{"formula": "BaNiTe₂O₈", "sg": "R3̄", "xc": "MS0", "orientationally averaged effective hole mass (harmonic average) [m_0]": 1.855, "max. atomic spin moment m_s [Bohr magnetons]": 1.690}